According to SCAN, HfSnSe2Te2 in No. 156 has a near-Fermi-level density of states (DOS, window half-width ≈ 0.2 eV) of 0.167 states/eV per atom. According to r2SCAN, fluorite-type chromium(II) hydride (in the unit cell of VH2) has a near-Fermi-level density of states (DOS, window half-width ≈ 0.2 eV) of 0.243 states/eV per atom, an average band velocity magnitude at EF of 5.288 10⁵ m/s, a degree of spin polarisation around EF of 24.51 % and a maximum spin magnetic moment on a single atom of 2.463 μB. According to SCAN, NaAgAs in No. 194 (remark: doubtful) has a near-Fermi-level density of states (DOS, window half-width ≈ 0.2 eV) of 0.402 states/eV per atom. At the PBE level, HfNb in No. 166 (in the unit cell of TiNb) shows a near-Fermi-level density of states (DOS, window half-width ≈ 0.2 eV) of 1.298 states/eV per atom and an average band velocity magnitude at EF of 5.377 10⁵ m/s. According to WC, NbSi3C4 in P3m1 has a near-Fermi-level density of states (DOS, window half-width ≈ 0.2 eV) of 0.422 states/eV per atom. At the optB88-vdW level, Nb3MoN4 in No. 25 ([010] axis strained uniaxially by +1.5%) shows a near-Fermi-level density of states (DOS, window half-width ≈ 0.2 eV) of 0.289 states/eV per atom. At the revTPSS level, YRh2Si2 in No. 139 (at 6 GPa) shows a near-Fermi-level density of states (DOS, window half-width ≈ 0.2 eV) of 0.389 states/eV per atom. According to WC, NiCu2Al3 in No. 164 has a near-Fermi-level density of states (DOS, window half-width ≈ 0.2 eV) of 0.218 states/eV per atom. At the PBEsol level, tantalum monoarsenide in No. 194 shows a near-Fermi-level density of states (DOS, window half-width ≈ 0.2 eV) of 0.286 states/eV per atom, a shear modulus (VRH average) of 111.2 GPa, an isotropic Young's modulus in the Voigt–Reuss–Hill (VRH) scheme of 278.5 GPa, an E − E(I41md) of 80.10 meV per atom, a Poisson's ratio (Voigt–Reuss–Hill average) of 0.253 and a polycrystalline longitudinal sound velocity of 5.181 km s⁻¹. According to PBEsol, NbW2CN2 in No. 187 ([0001] axis strained uniaxially by +1.2%) has a near-Fermi-level density of states (DOS, window half-width ≈ 0.2 eV) of 0.298 states/eV per atom. According to LDA, V3BiSb in No. 166 (biaxial ε∥ = +0.5%, (0001) plane) has a near-Fermi-level density of states (DOS, window half-width ≈ 0.2 eV) of 1.094 states/eV per atom. According to PBEsol, MoRu in P-6m2 (-1% uniaxial strain along [11-20]) has a near-Fermi-level density of states (DOS, window half-width ≈ 0.2 eV) of 0.883 states/eV per atom, an average band velocity magnitude at EF of 5.151 10⁵ m/s, a strain energy of 1.401 meV per atom and a σ (uniaxial, tension positive) of -3.317 GPa. At the rVV10 level, MoNBr in No. 187 shows a near-Fermi-level density of states (DOS, window half-width ≈ 0.2 eV) of 0.876 states/eV per atom. At the PBEsol level, HfGa in P-6m2 shows a near-Fermi-level density of states (DOS, window half-width ≈ 0.2 eV) of 1.019 states/eV per atom and an average band velocity magnitude at EF of 3.959 10⁵ m/s. According to r2SCAN+rVV10, a sheet of Hf2TaSe6 has a near-Fermi-level density of states (DOS, window half-width ≈ 0.2 eV) of 0.313 states/eV per atom. At the PBEsol level, NiFe in No. 166 shows a near-Fermi-level density of states (DOS, window half-width ≈ 0.2 eV) of 0.904 states/eV per atom, an average band velocity magnitude at EF of 3.499 10⁵ m/s, a degree of spin polarisation around EF of -56.07 % and a maximum spin magnetic moment on a single atom of 2.488 μB. As measured, Fe0.5Ni0.5 (alloy, Fm-3m) has an ordered moment of 2.54 μB (single crystal, for Fe, 300 K, disordered, neutron scattering).